compound & space group & case & theory & remark & smallest-magnitude principal component of A(²⁷Al) [MHz] & ²⁷Al principal hyperfine constant Aii (middle in magnitude) [MHz] & largest-magnitude principal component of A(²⁷Al) [MHz] \\
\hline
wurtzite AlN & P63mc & vacancy of Al next to a vacancy of N, charge +3, spin 3/2, about Cs symmetry, nucleus: Al with 4 N at 1.87 to 1.89 Å, 1.89 Å from the atom with the most spin, mean of 2 alike, the lower in isotropic coupling's size of 2 such & HSE06 & a state with opposed spins is lower; the ground state is unsure; the isotropic part lacks core polarization & -8.59 & -9.56 & -9.68 \\
α-alumina & R-3c, #167 & pair made of germanium substituting for aluminum and a vacant oxygen site, charge 0, spin 1/2, about C1 symmetry, nucleus: Al with 5 O at 1.85 to 1.97 Å, 2.91 Å from the atom with the most spin & HSE06 & the isotropic part lacks core polarization & 301 & 301 & 351 \\